Pt<sub>6</sub>Co<sub>5</sub>Mo (space group Immm) by EAM (force field) -> bulk modulus 235 GPa
CaLa2Au6 (space group P6/mmm) by PET-OMat-S (machine-learned potential) -> bulk modulus 63 GPa
Y4AgAl3 (space group P4/mmm) by PET-MAD-S 1.6 (machine-learned potential) -> bulk modulus 62 GPa
Ir<sub>2</sub>WTi<sub>3</sub> (space group P4/mmm) by PET-OMat-S (machine-learned potential) -> bulk modulus 207 GPa
Sr4Au2N (space group I4/mmm) by PBEsol -> bulk modulus 40 GPa
Y2CuAl3 (space group Cm) by MACE-MPA-0 (machine-learned potential) -> bulk modulus 71 GPa
GaNiFe<sub>2</sub> inverse Heusler alloy by PBEsol -> bulk modulus 200 GPa
BaScAuS3 (space group Cmcm) by PBEsol -> bulk modulus 63 GPa
Cu<sub>8</sub>Ge (space group I4/mmm) by PBEsol -> bulk modulus 160 GPa
Ni<sub>3</sub>CuAu<sub>5</sub> (space group Fmm2) by EAM (force field) -> bulk modulus 143 GPa
Zn<sub>2</sub>RbBO<sub>3</sub>Cl<sub>2</sub> (space group R32) by PBEsol -> bulk modulus 33 GPa
GaPd<sub>2</sub>La (space group R-3m) by PBEsol -> bulk modulus 95 GPa